DFT results

a Si dangling bond (backed by one Ge, one O and one Si) with added O near the interface of HfO2/SiO2 on Si0.5Ge0.5(001) strained to Si (interface 1 (upper (001) face of Si0.5Ge0.5 under SiO2), 0.6 Å into Si0.5Ge0.5) was studied in HISS (remark: one site in one model; shallow levels aren't counted; a lower structure may be missing; the passivant also bonds to other atoms), where its defect charge q stable over the whole Si0.5Ge0.5 bandgap equals -1 e.
Within HISS, Ge on Si's site near the interface of SiO2 on Si0.5Ge0.5(001) strained to Si (d = 1.2 Å from interface 1 into a-SiO2, local coordination 4 × O) (remark: one site in one model; shallow levels aren't counted) is found to have a defect charge q stable over the whole Si0.5Ge0.5 bandgap of 0.00 e.